compound & space group & system & theory & remark & result \\
\hline
TbGaAl & P6̄m2 & - & phonons alone in r2SCAN, at 300 K & - & mean free path of conduction electrons at 300 K with the r2SCAN meta-GGA 6.8 nm \\
Cs₃As₄OCl₆F₇ & P1 & - & HSE06 hybrid DFT & without LO-TO splitting & highest-frequency Γ mode without LO–TO splitting 799 cm^-1 \\
CaAuSi₃ (100) & I4mm & - & r2SCAN meta-GGA & - & surface energy γ 0.8 J/m2 \\
Li₄H & R3̄m & spin-orbit: if heavy & r2SCAN meta-GGA & - & r2SCAN resistivity of a square wire of width 8 nm at 300 K, including any spin-orbit correction 21.3 μΩ-cm \\
ordered Sn₀.₅Ge₀.₅Te (101̄) & Cm & - & r2SCAN meta-GGA & - & surface energy γ 0.2 J/m2 \\
YScO₂(O₂) & Cm & - & an optimally tuned hybrid (PBE-based, with a spin-orbit correction) & - & excess of the minimum direct energy gap over Eg as predicted by the optimally tuned hybrid 0.19 eV \\
Nb₆SnBi & Pm3̄ & - & Meep, on r2SCAN & - & extinction ratio of the wire grid at 365 nm 36.0 dB; TM transmittance of the wire-grid polarizer at 365 nm 66 % \\
Ga₇AlSb₄As₄ & P4̄2m & - & HSE06 hybrid DFT & - & calculated band gap Eg 0.9 eV \\
Bi₂Se₃ (100) & Fddd & - & r2SCAN+rVV10 & - & surface energy γ 0.3 J/m2 \\
Zr₅Sn₃S & P6₃/mcm & - & r2SCAN meta-GGA & - & spin polarization P of the electric current (P < 0 for minority spin) 0.00 %; ωp,min over all directions 2.02 eV; maximum directional plasma frequency ωp,max 3.09 eV; ρλ figure of merit 32.3 10⁻¹⁶ Ω m²; ρλ figure of merit along the optimum axis 20.7 10⁻¹⁶ Ω m²; product of bulk resistivity and mean free path along the least favourable axis 44.9 10⁻¹⁶ Ω m² \\
BaOs2Si2 & Fddd & (101) surface & r2SCAN meta-GGA & - & surface energy γ 1.5 J/m2 \\
In₂SnSe₄ & P3̄m1 & temperature: 600, bands: hse06, carriers: holes, doping: 19 & phonons at Γ and the response to a field (r2SCAN) & - & effective polar optical phonon energy 18 meV \\
BiCuO2 & P21/m & - & r2SCAN meta-GGA & - & electronic part of the relative permittivity at the r²SCAN level 6.43 \\
rhombohedral perovskite LaCuO₃ & - & - & r2SCAN meta-GGA & - & E_form -2.3 eV atom⁻¹ \\
KSbP₂S₆ & P1 & - & r2SCAN meta-GGA & - & magnetic moment 0.0 μB/atom \\
Cr₄C₃N & Pmm2 & - & r2SCAN meta-GGA & - & modulus of rigidity 282 GPa; E 674 GPa \\